- Pd5Pt3Ge4Si4 (Cm): PBE density of states within about 0.4 eV of the Fermi energy 0.285 states/eV per atom, ΔH_mix relative to Pd2GeSi (Pmn21) and Pt2GeSi (Pmn21) -15.39 meV per atom
- W3Mo (R-3m, #166), (0001) facet, 4.6 Å film: PBE surface energy per unit area 3.37 J/m²
- BaSr3F4Cl4 (I4mm, #107): PBE mass per unit volume 4.001 g/cm3, mean nearest-neighbour (NN) spacing 2.739 Å, a-axis lattice constant 6.001 Å, lattice parameter c 14.24 Å, average distance from Sr to its 4 nearest neighbors 2.528 Å, average distance from Ba to its 4 nearest neighbors 2.657 Å
- Si5C (Imm2, #44), (100) facet, 3.5 Å film: PBEsol CBM depth below vacuum 4.37 eV
- Ni2ZnCu (Fm-3m, #225), (110) facet, 8.0 Å film: WC (remark: doubtful) density of states within about 0.2 eV of the Fermi energy 0.569 states/eV per atom
- CsCl-type LiHg, neutral interstitial H atom (H_i), 32-atom cell, Hg-rich: r2SCAN (remark: doubtful: it includes the strain energy of another functional's geometry) energy of formation 0.59 eV
- Ga3P2As (P3m1, #156), (11-20) facet, 3.9 Å film: PBEsol+D3 (remark: doubtful: it includes the strain energy of another functional's geometry) surface energy per unit area 0.80 J/m²
- ZnO (F-43m, #216), (110) facet, 8.0 Å film: PBEsol CBM depth below vacuum 4.79 eV; vs experiment: ZnO (P63mc): electron affinity 4.3 eV
- VOCl (Pmmn): LDA density of states within about 0.4 eV of the Fermi energy 0.797 states/eV per atom, electron spin polarization in an energy window around EF 98.03 %, maximum local spin moment 1.480 Bohr magnetons; vs experiment: ordered moment 1.48 μB (orthorhombic, for V, 4 K)
- CdHgSeTe (R3m), (11-20) surface, 8.9 Å film: rev-vdW-DF2 CBM depth below vacuum 4.52 eV
- MgCO3 (Pnma, #62), (110) facet, 4.7 Å film: SevenNet-0 (machine-learned potential) surface energy per unit area 0.53 J/m²
- Li5PCl2 (P2/m, #10): PBE a-axis lattice constant 7.137 Å, b 4.128 Å, lattice parameter c 10.02 Å